Computed values

vdW-DF-cx run on In4As3Bi (space group Amm2) finished: average volume per atom = 31 Å³/atom
r²SCAN run on AlSiO3 (space group P-31m) finished: average volume per atom = 11 Å³/atom
r²SCAN run on Ti2BiSb3 (space group #42) finished: average volume per atom = 22 Å³/atom
BEEF-vdW run on Cd2GeSiAs4 (space group I-42m) finished: average volume per atom = 26 Å³/atom